Al3Sc (Pm-3m), L12 structure, under a constant hydrostatic tension of 2 GPa, in shear on (111) along [11-2], other stresses relaxed, stress and strain counted from the hydrostatic state | r²SCAN | strain along the plane normal under 17.5% shear: 3.1 % | strain along the plane normal under 21% shear: 3.9 % | strain along the plane normal under 22.8% shear: 4.3 % | strain along the plane normal under 24.5% shear: 4.6 %